DFT results

According to r²SCAN+U, Sr2Co(SO3)3 (P-1) has a shear modulus of 23 GPa and an elastic modulus of 59 GPa.
According to r2SCAN meta-GGA, cubic IrMoTi2 (#225) has a shear modulus of 92 GPa and an elastic modulus of 242 GPa.
According to r²SCAN+rVV10, hexagonal SnZnY (#194) has a shear modulus of 51 GPa and an elastic modulus of 124 GPa.
At the r2SCAN meta-GGA level, cubic CdCu2Zr (#225) shows a shear modulus of 58 GPa and an elastic modulus of 151 GPa.